Calculated properties

Task: estimate the PET-OMAD-S (machine-learned potential) result for AgTaCu2 (P-6m2).
Answer: softest optical mode frequency at q = 0 (negative if unstable) 54.13 cm⁻¹

Task: estimate the r2SCAN meta-GGA result for Sb<sub>4</sub>Al<sub>3</sub>PAs<sub>6</sub> (R3m, No. 160).
Answer: E<sub>form</sub> -0.10 eV atom⁻¹

Q: What does HSE06 hybrid DFT give for BaNi<sub>2</sub>Al<sub>2</sub> (C2/m, No. 12) (remark: doubtful: it includes the strain energy of another functional's geometry)?
A: The E<sub>form</sub> is -0.31 eV atom⁻¹.

Task: estimate the vdW-DF result for Au<sub>3</sub>VTe<sub>4</sub> (P-43m, No. 215).
Answer: E<sub>form</sub> 0.03 eV atom⁻¹